Calculated properties

Compound; Space group; Theory; Remark; Excess enthalpy over a mechanical mixture of Pnma CuSbS2 and Pnma AgSbS2 [meV per atom]
Ag3CuS8Sb4; Pm; LDA; doubtful: it includes the strain energy of another functional's geometry; 2.469